rhombohedral Ti2Si5C7 (No. 160), N-for-C substitution (site 6 of 7), 14.3% N
functional: DFT (PBEsol)
remark: doubtful
total spin moment ms of the cell: 0.133 μB
largest single-site spin moment (m_max): 0.064 μB

RbLi2BiCl6 (R-3), Pb substituting for Bi, 1 in 4
functional: r2SCAN meta-GGA
total spin moment ms of the cell: 1 μB
largest single-site spin moment (m_max): 0.214 μB